Computed values

DFT (PBEsol) gives LiCuInAlS4 [I-4] a hole eff. mass (directional harmonic avg.) of 0.885 mₑ, a G_VRH of 24.09 GPa, a polycrystalline Young's modulus (Hill) of 63.85 GPa, an elastic modulus C11 of 78.26 GPa, an elastic modulus C12 of 50.11 GPa and an elastic modulus C13 of 51.40 GPa.

DFT-LDA gives PdPt2TeS5 [Cm] a formation energy from the elements of -0.5 eV per atom.

AM05 gives Hf2TaNbN4 [P3m1] (remark: doubtful: it includes the strain energy of another functional's geometry) a formation energy from the elements of -1.5 eV per atom.

BEEF-vdW gives V2MoWO10 [P-4] (remark: not the ground state; doubtful: it relaxed to a cell whose proportions differ from the given one's by over 8%) a formation energy from the elements of -2.2 eV per atom.